Computed values

According to r2SCAN+rVV10, C10H8BrN3O2 [P-1] has an elastic constant C44 of 6.6 GPa, an elastic constant C55 of 3.8 GPa, an elastic constant C66 of 3.0 GPa, an elastic constant C14 of 1.6 GPa, an elastic constant C15 of -0.5 GPa and an elastic constant C16 of -0.5 GPa.

According to r2SCAN, Cu2VO3(PO4) [Cm] has an elastic constant C44 of 75.5 GPa, an elastic constant C55 of 47.9 GPa, an elastic constant C66 of 17.8 GPa, an elastic constant C15 of 12.2 GPa, an elastic constant C25 of 25.8 GPa and an elastic constant C35 of 46.0 GPa.

According to r2SCAN, Y6As3P2Se [C2/m] has an elastic constant C46 of -8.8 GPa.

According to r2SCAN, Zr3Pt2In3 [P-62m] has an elastic constant C11 of 205 GPa, an elastic constant C12 of 96.1 GPa, an elastic constant C13 of 103 GPa, an elastic constant C33 of 151 GPa and an elastic constant C44 of 71.4 GPa.

According to r2SCAN, CaIrPtGe2 [P4/nmm] has an elastic constant C11 of 196 GPa, an elastic constant C12 of 97.8 GPa, an elastic constant C13 of 110 GPa, an elastic constant C33 of 188 GPa, an elastic constant C44 of 48.1 GPa and an elastic constant C66 of 61.8 GPa.

At the r2SCAN level, Ba3Ag4Zn2 [C2/m] shows an elastic constant C44 of 12.0 GPa, an elastic constant C55 of 12.4 GPa, an elastic constant C66 of 12.2 GPa, an elastic constant C15 of -5.1 GPa, an elastic constant C25 of -6.5 GPa and an elastic constant C35 of -5.2 GPa.

According to r2SCAN, UVB4 [Pbam] has an elastic constant C44 of 239 GPa, an elastic constant C55 of 241 GPa and an elastic constant C66 of 256 GPa.

At the r2SCAN level, NdP5O14 [P21/c] shows an elastic constant C46 of -0.5 GPa.

At the r2SCAN+rVV10 level, Mg3[BPO4(OH)3]2·6H2O [P-1] shows an elastic constant C45 of 4.6 GPa, an elastic constant C46 of 4.4 GPa and an elastic constant C56 of -1.7 GPa.

According to r2SCAN, La6Ir4Pd [I-42m] has an elastic constant C11 of 119 GPa, an elastic constant C12 of 79.2 GPa, an elastic constant C13 of 62.4 GPa, an elastic constant C33 of 104 GPa, an elastic constant C44 of 5.6 GPa and an elastic constant C66 of 17.0 GPa.

At the r2SCAN level, PdAu2Ga6 [Immm] shows an elastic constant C11 of 115 GPa, an elastic constant C12 of 75.2 GPa, an elastic constant C13 of 62.0 GPa, an elastic constant C22 of 102 GPa, an elastic constant C23 of 76.3 GPa and an elastic constant C33 of 113 GPa.

According to r2SCAN, Y3AuAl3 [C2/m] has an elastic constant C46 of 3.4 GPa.

According to r2SCAN, ScHf3Pd4 [Pm] has an elastic constant C44 of 56.1 GPa, an elastic constant C55 of 16.6 GPa, an elastic constant C66 of 45.6 GPa, an elastic constant C15 of 1.8 GPa, an elastic constant C25 of 3.2 GPa and an elastic constant C35 of 4.1 GPa.

According to r2SCAN+rVV10, Rb2TcI4Br2 [C2/m] has an elastic constant C11 of 19.7 GPa, an elastic constant C12 of 11.2 GPa, an elastic constant C13 of 12.2 GPa, an elastic constant C22 of 24.5 GPa, an elastic constant C23 of 12.4 GPa and an elastic constant C33 of 22.8 GPa.

According to r2SCAN, HgIn2S4 thiospinel has an elastic constant C11 of 86.7 GPa, an elastic constant C12 of 65.0 GPa and an elastic constant C44 of 37.6 GPa.

According to r2SCAN, Nb3V2W2 [C2/m] has an elastic constant C11 of 304 GPa, an elastic constant C12 of 158 GPa, an elastic constant C13 of 171 GPa, an elastic constant C22 of 317 GPa, an elastic constant C23 of 163 GPa and an elastic constant C33 of 298 GPa.

At the r2SCAN+rVV10 level, Cs4ZnO3 [P2_1/c] shows an elastic constant C44 of 10.4 GPa, an elastic constant C55 of 13.3 GPa, an elastic constant C66 of 7.3 GPa, an elastic constant C15 of 3.4 GPa, an elastic constant C25 of 4.0 GPa and an elastic constant C35 of 2.4 GPa.

At the r2SCAN level, GdCu2Ge2 [I4/mmm] shows an elastic constant C11 of 193 GPa, an elastic constant C12 of 53.6 GPa, an elastic constant C13 of 77.0 GPa, an elastic constant C33 of 184 GPa, an elastic constant C44 of 68.7 GPa and an elastic constant C66 of 52.0 GPa.

At the r2SCAN level, Zr4Fe3Ru [P4/mmm] shows an elastic constant C11 of 291 GPa, an elastic constant C12 of 74.8 GPa, an elastic constant C13 of 70.9 GPa, an elastic constant C33 of 281 GPa, an elastic constant C44 of 43.5 GPa and an elastic constant C66 of 55.6 GPa.

At the r2SCAN+rVV10 level, AgIn2Bi [R3m] shows an elastic constant C11 of 72.3 GPa, an elastic constant C12 of 47.7 GPa, an elastic constant C13 of 43.6 GPa, an elastic constant C33 of 68.0 GPa, an elastic constant C44 of 15.1 GPa and an elastic constant C14 of -5.4 GPa.

At the r2SCAN+rVV10 level, C18H12N6NiS4 [P-1] shows an elastic constant C45 of -2.4 GPa, an elastic constant C46 of -2.9 GPa and an elastic constant C56 of 0.6 GPa.

At the r2SCAN+rVV10 level, C22H19NOSe [P1] shows an elastic constant C11 of 19.6 GPa, an elastic constant C12 of 8.1 GPa, an elastic constant C13 of 8.1 GPa, an elastic constant C22 of 21.4 GPa, an elastic constant C23 of 8.4 GPa and an elastic constant C33 of 14.5 GPa.

According to r2SCAN, V3C2 [Cmcm] has an elastic constant C11 of 543 GPa, an elastic constant C12 of 157 GPa, an elastic constant C13 of 170 GPa, an elastic constant C22 of 480 GPa, an elastic constant C23 of 193 GPa and an elastic constant C33 of 533 GPa.

At the r2SCAN level, YScO2Te [P21/m] shows an elastic constant C44 of 74.9 GPa, an elastic constant C55 of 38.5 GPa, an elastic constant C66 of 13.6 GPa, an elastic constant C15 of 9.3 GPa, an elastic constant C25 of 7.3 GPa and an elastic constant C35 of -4.8 GPa.